| Compound | System | Method | Remark | Energy relative to AbCaB CaBcA stacking [meV per unit cell] | Interlayer spacing between the facing atomic planes [Å] |
|---|---|---|---|---|---|
| parallel bilayer of Sb2Te3 with its upper layer shifted 5/12 of the cell's long diagonal from AbCaB BcAbC stacking | sites lettered from the bottom, anions in capitals, AbCaB CaBcA is at 1/3 | r2SCAN+rVV10 | not checked against measurements | 20.53 | 3.121 |